Calculated properties

formula  system  method  remark  result
bare β-Si₃N₄ (0001) surface  C atom (in C2H5Ga; bonded to 2 H, C and Ga) of reacted GaEt3 (split into C2H5Ga (on N) and 2 × C2H5 (on Si)), coverage = 0.67/nm2  HSE06 ΔSCF on r2SCAN+rVV10 geometries  not checked against measurements; the surface is metastable, as it has a lower form; other products may be lower  core-level binding-energy shift of C 1s with respect to C bonded to 2 H, C and Ga in GaEt3 vapor 0.02 eV
HF₂⁻-mediated Si–Si scission of SiH₃-SiH₃ (a cluster representing silicon) in aqueous medium  2 extra explicit H2O, [etchant] = 1 M, associative pathway  DLPNO-CCSD(T)/CBS//B3LYP-D4 plus ωB97M-V/SMD solvation  this method missed its lab check; the change with temperature is unreliable  log10 of the pseudo-first-order Eyring rate constant per bond in s⁻¹ at 80 °C and 1 mol/L etchant -4.2